Computed values

At the hybrid DFT (HSE06) level, CdHg3Zn4Se8 (P3m1) (+1.6% biaxial strain in the (10-10) plane) shows a calculated band gap of 0.6 eV.